{"compound": "WVS2Se2", "space_group": "P3m1", "method": "LDA", "magnetic moment [μ_B/atom]": 0.07}
{"compound": "VReSe4", "space_group": "P-6m2", "method": "PBE+D3(BJ)", "formation energy per atom [eV atom⁻¹]": -0.42}